Calculated properties

According to r2SCAN, Cu2S2SiTe2Zn in C2, monoclinic has a net magnetization of 0.00 μ_B/atom. According to LDA, MnP-type GePd in Pnma, orthorhombic has a net magnetization of 0.00 μ_B/atom. According to r2SCAN, half-Heusler LuNiSb in F-43m has a net magnetization of 0.00 μ_B/atom. At the r2SCAN+rVV10 level, Ag4TeSe2 in P1 shows a net magnetization of 0.00 μ_B/atom. At the r2SCAN+D4 level, SbTe2 in P21/m, monoclinic shows a net magnetization of 0.00 μ_B/atom. According to r2SCAN+rVV10, CdInAsTe in R3m has a net magnetization of 0.00 μ_B/atom. According to r2SCAN, GePt7 in I-42m, tetragonal has a net magnetization of 0.00 μ_B/atom. At the HSE06 level, β'-Mo9O26 shows a net magnetization of 0.03 μ_B/atom. According to r2SCAN+rVV10, CdZn2Se3 in Imm2 has a net magnetization of 0.00 μ_B/atom. According to r2SCAN, CaHf3N4 in Pm-3m, cubic has a net magnetization of 0.00 μ_B/atom. At the r2SCAN+rVV10 level, Pd3Ta3Te14 in P21/m, monoclinic shows a net magnetization of 0.00 μ_B/atom. At the r2SCAN level, C4Ta5 in I4/m, tetragonal shows a net magnetization of 0.00 μ_B/atom. According to r2SCAN+rVV10, F12H12HfO4Os in P-1, triclinic (remark: the magnetic order is undecided) has a net magnetization of 0.07 μ_B/atom. At the r2SCAN+rVV10 level, HfLi2O3 in C2/c, monoclinic shows a net magnetization of 0.00 μ_B/atom. According to r2SCAN, ScZr3N in Pmn21 has a net magnetization of 0.00 μ_B/atom. At the LDA level, ZrGeTe in P4/nmm shows a net magnetization of 0.00 μ_B/atom. At the r2SCAN level, Hf15Ir16La8Yb in P-4m2, tetragonal shows a net magnetization of 0.00 μ_B/atom. According to r2SCAN, Sc2AlB2 in Cmmm has a net magnetization of 0.00 μ_B/atom. At the r2SCAN level, CdNZr3 in Pm-3m, cubic shows a net magnetization of 0.00 μ_B/atom. According to r2SCAN+rVV10, Cu2ZnSiTeS3 in P1 has a net magnetization of 0.00 μ_B/atom. At the r2SCAN+rVV10 level, Ge2P2Sr in P42mc, tetragonal shows a net magnetization of 0.00 μ_B/atom. According to r2SCAN+rVV10, ordered Mg0.5Zn0.5Te0.5Se0.5 in P3m1, trigonal has a net magnetization of 0.00 μ_B/atom. According to r2SCAN, As2NdNi2 in I4/mmm, tetragonal (remark: 4f moments left out) has a net magnetization of 0.00 μ_B/atom. According to r2SCAN, CdPd4Pt4 in I4/mmm, tetragonal has a net magnetization of 0.00 μ_B/atom.